Computed values

Si(111) surface covered with adsorbed hydrogen, reaction SiH2(g) + H* → SiH3* (insertion in a surface bond) at a surface Si atom, 1.15 nm² supercell
functional: rev-vdW-DF2//r2SCAN+rVV10
remark: not checked against measurements; a structure isn't fully relaxed
reaction energy relative to the separated reactants: -2.77 eV

SiOCH, modeled as methylated amorphous SiO2 with 2.8 Si-CH3 and 1.4 OH per nm², reaction O-H* + MoO2Cl2 → O-MoO2Cl* + HCl at a full inhibitor layer of acetylacetone (enol) (bound by Hacac + OH* → C5H7O2* + H2O; 0.7 per nm²), 1.45 nm² supercell, gas pressure 10 Pa
functional: transition-state theory on HSE06-D3(BJ)//r2SCAN+rVV10
remark: not checked against measurements; one patch of a glass that a learned potential made; the slab may have a lower form; with estimated vibrations
log10 of net reaction events per site per second at 250 °C, disregarding competing reactions: -14.0
log10 of net reaction events per site per second at 400 °C, disregarding competing reactions: -11.0
log10 of net reaction events per site per second at 550 °C, disregarding competing reactions: -9.0

amorphous InGaZnO4 (cooled at 270 K/ps), Zn atom (bonded to 4 O; 2.46 Å from the defect) at an O vacancy (charge +2; the missing O was bonded to 1 In, 1 Ga and 2 Zn; nearest metals In at 2.2 Å, Ga at 2.4 Å, Zn at 2.4 Å, Zn at 2.5 Å and In at 3.6 Å)
functional: DFT (r2SCAN)
remark: not checked against measurements; a learned potential made the glass; without the cell's charged background, about 0.2 eV higher per unit of positive charge; with the core hole its sign may differ
initial-state chemical shift of the Zn 1s binding energy from its mean in the defect-free film: 0.67 eV
Zn 1s binding energy shift in the initial-state approximation, relative to the same atom without the defect: 0.63 eV

buckled-dimer p(2×2) phase of the clean Si0.5Ge0.5 (100) face, PCl3 adsorbed, surface cell area 1.22 nm²
functional: r2SCAN+rVV10
remark: one random arrangement of the alloy
d_min(P_molecule–Si_surface): 2.28 angstrom

polar orthorhombic (Pca21) ZrO2 with Al on 6.25% of the cation sites, Y on 6.25% of the cation sites and compensating vacancies on 3.12% of the O sites, stress-free, one quasi-random Zr28Al2Y2O62 cell, single domain, axis 1 the long one and 3 along the polarization as counted from fluorite
functional: r2SCAN+rVV10
remark: a more distorted form of the stress-free polar phase is lower
clamped-ion piezoelectric coefficient e33: 0.57 C m⁻²
e33 − e33^(0), with e33^(0) the clamped-ion term: -2.52 C m⁻²
elastic constant C33 without internal-strain relaxation: 410 GPa

Re interstitial in a-TiN, largest interstitial voids as initial sites, relaxed, arithmetic mean over sites
functional: RPBE on r2SCAN geometries
remark: not checked against measurements; a learned potential made the glass; the glass settled further at some sites
solution energy referenced to bulk Re: 1.58 eV

process H2O + Si(OH)(SiH3)2(SnH3) → Si(OH)2(SiH3)(SnH3) + SiH4 in the aqueous phase, purely implicit solvation in pure water, undissociated molecules at 1 M
functional: ωB97M-V/C-PCM//B3LYP-D4
remark: checked against only a few measurements
change in Gibbs energy on reaction at 25 °C: -102.5 kJ/mol

reaction Mo((CH3)3CN)2(N(CH3)2)2* + H* → Mo((CH3)3CN)2(N(CH3)2)* + HN(CH3)2* on Mo(321)
functional: r2SCAN+rVV10//rev-vdW-DF2
remark: this method puts whole depositions too far uphill
Δ_rE for separately adsorbed species: -1.32 eV